Computed values

SrCa2Bi2 [#164] was studied in r2SCAN+rVV10, where its electron effective mass equals 0.66 m_e.
Within r2SCAN, CsTlO2 [#166] is found to have an electron effective mass of 0.34 m_e.
beta-CaB4O7 was studied in r2SCAN, where its electron effective mass equals 2.20 m_e.
Within r2SCAN+rVV10, AgCuCl4 [#15] is found to have an electron effective mass of 2.20 m_e.
Ca5Cu2Ir2O12 [#1] was studied in r2SCAN, where its electron effective mass equals 6.00 m_e.
Within r2SCAN+rVV10, CsH2Br3 [#15] is found to have an electron effective mass of 0.38 m_e.
Within r2SCAN, La3AlVS7 [#173] is found to have an electron effective mass of 5.50 m_e.
Within r2SCAN+rVV10, RbBCl3 [#58] is found to have an electron effective mass of 0.77 m_e.
BaInF5 [#14] was studied in r2SCAN, where its electron effective mass equals 0.63 m_e.
Within r2SCAN+rVV10, CsAlP2Se3S4 [#5] is found to have an electron effective mass of 1.20 m_e.
Within r2SCAN, Nb2FePdSn2 [#122] is found to have an electron effective mass of 1.10 m_e.
HgHfSe2 [#166] was studied in r2SCAN+rVV10, where its electron effective mass equals 0.34 m_e.